DFT results

Gd2Ge2O7 (P1), neutral Gd vacancy (site 2 of 4), 44-atom cell | HSE06 (remark: doubtful) | calculated largest energy gap near the Fermi level: 2.837 eV | calculated energy gap between occupied and unoccupied states: 0.453 eV | total magnetization of the cell: 48 Bohr magnetons | maximum local spin moment: 6.952 Bohr magnetons
In₂AlBSb₄ (010) (No. 8), 6.4 Å slab | HSE06 | IP: 4.97 eV
MgAg₂Cu (110) (No. 225), 11.1 Å slab | r²SCAN | ⟨dNN⟩: 2.700 Å | film thickness measured between the outermost atomic centers: 9.259 Å | closest atom–atom distance: 2.641 Å
Cu₆AuSn (No. 187) | HSE06 | ΔEf: -0.06 eV per atom
ordered CdS₀.₇₅Te₀.₂₅ (11-20) (No. 160), 6.3 Å slab | SG4 | electron affinity χ: 3.87 eV
ordered MoS₁.₇₅Te₀.₂₅ (No. 156), neutral molybdenum vacancy (V_Mo) (site 4 of 4), simulation box of 36 atoms | r2SCAN+D3(BJ) (remark: doubtful) | total magnetization of the cell: 0.320 Bohr magnetons | maximum local spin moment: 0.085 Bohr magnetons
As2Te2S (C2/m) | r2SCAN+D4 (remark: doubtful: it includes the strain energy of another functional's geometry) | ΔEf: 0.00 eV per atom
SrNiO₃ (No. 186) | HSE06 | atomic volume: 12.1 Å3/atom
Ca₆S₂OCl₆ (No. 162) | rVV10 | ΔEf: -2.57 eV per atom
Pt₂In₃ (10-10) (No. 164), 7.9 Å slab | r²SCAN | E_surf: 1.24 J m-2
CrNi₁₄Ga (No. 123), neutral nickel vacancy (V_Ni) (site 3 of 5), simulation box of 32 atoms | GAM | D(E) averaged from about 0.4 eV below to about 0.4 eV above EF: 1.391 states/eV per atom | spin polarization near the Fermi level: -46.59 % | total magnetization of the cell: 19.64 Bohr magnetons | maximum local spin moment: 2.676 Bohr magnetons
Ti5Si (R32), neutral Si vacancy, 24-atom cell, Ti-rich | r2SCAN-L (remark: doubtful: it includes the strain energy of another functional's geometry) | E_form: 2.45 eV